Calculated properties

Crystal & Symmetry & System & Functional & Result \\
\hline
ZrAl3-type Pd3In & I4/mmm, #139 & - & r²SCAN+SOC & cell volume per atom 16.0 Å^3/atom \\
Ba2Ir2AgRhB4 & C222, #21 & - & r2SCAN & cell volume per atom 17.9 Å^3/atom \\
BeInAlTeSe3 & P1 & at 6 GPa & r2SCAN & static relative permittivity 9.5 \\
Sc4GeSe2O & P2/m, #10 & - & PBEsol & theoretical band gap 0.00 eV \\
BaAu2SiTe3Se & Cm, #8 & - & rev-vdW-DF2 & cell volume per atom 30.1 Å^3/atom \\
RbK2H3 & Immm & - & PBEsol & lowest zone-center optical phonon frequency (negative if imaginary) -274.7 cm^-1 \\
ordered MgSe0.5Te0.5 & R-3m, #166 & - & GLLB-SC & conduction-band effective mass 0.29 m0 \\
Ag3Ga & P-6m2, #187 & - & r2SCAN & cell volume per atom 17.0 Å^3/atom \\